Simulation summary

AlNO$_{4}$ (space group P3$_{1}$21, No. 152) | PBE (remark: doubtful: it includes the strain energy of another functional's geometry) | formation energy: -0.9 eV per atom
SnReTe4 (space group P-6m2) | AM05 (remark: doubtful: it includes the strain energy of another functional's geometry) | formation energy: 0.2 eV per atom